Simulation summary

r2SCAN gives PdCoO2 on a c-BN(001) substrate a specific interface energy γi of -1.89 J/m2.